We ran HSE06-D3(BJ)//r2SCAN+rVV10 with a ωB97M-V cluster correction on the etch step (*O)3SiF + HF(g) → (*O)2SiF2 + *OH (HF breaking the Si-O back bond) on non-crystalline SiO2 with free OH at an areal density of 1.4 nm⁻² (central Si with r(Si–F) = 1.58 Å and r(Si–O) = 1.63, 1.63, 1.65 Å before reaction, scissile bond 1.65 Å, A_cell = 1.45 nm²) (remark: r2SCAN+rVV10 missed its lab check on barriers; one patch of a glass that a learned potential made; one site of one small amorphous model; other bonds change too; the surface is metastable, as it has a lower form) and found that its barrier height ΔE‡ above the adsorbed pre-reaction complex is 1.37 eV, its transition-state energy relative to the separated reactants is 0.81 eV and its energy barrier for the reverse reaction is 2.88 eV.
When the etch step (*Si)3Si• + ClF3(g) → (*Si)3SiF + ClF2(g) (the dangling bond taking F from ClF3) on Si(111), with one H on each top Si atom (1.15 nm² cell) is calculated with r2SCAN+rVV10 (remark: this method missed its lab check on barriers; no saddle was found; semilocal DFT tends to lower or remove radicals' barriers), the activation energy barrier with the start of the path taken as zero is 0.00 eV.